Calculated properties

Compound & Space group & System & Method & Remark & Result \\
\hline
monoclinic HfO2 & P21/c & Cr on Hf's site, charge -2, spin 2, about C1 symmetry, nucleus: O with 2 Hf at 1.99 to 2.07 Å and 1 Cr at 2.00 Å, 2.0 Å from the atom with the most spin & r²SCAN on HSE06 geometries & the sign means little, as η is near 1 & eQV_zz/h at the ¹⁷O nucleus 0.54 MHz \\
α-quartz SiO$_{2}$ & P3$_{2}$21, no. 154 & hydrogen–fluorine complex (H$_\text{i}$–F$_\text{O}$), charge +1, spin 1/2, about C1 symmetry, nucleus: O with 2 Si at 1.59 to 1.64 Å, 2.34 Å from the atom with the most spin & r²SCAN on HSE06 geometries & this charge is never the stable one & eQV_zz/h at the ¹⁷O nucleus -4.99 MHz; Voronoi spin population of the atom 0.056 electrons \\
alpha-Al$_{2}$O$_{3}$ & R$\bar{3}$c, no. 167 & oxygen–oxygen complex (O$_\text{i}$–O$_\text{i}$), charge +1, spin 1/2, about C1 symmetry, nucleus: O with 1 O at 1.39 Å and 2 Al at 1.80 to 1.83 Å, part of the defect, 2.14 Å from the atom with the most spin & r²SCAN on HSE06 geometries & - & eQV_zz/h at the ¹⁷O nucleus -16.9 MHz; Voronoi spin population of the atom 0.068 electrons \\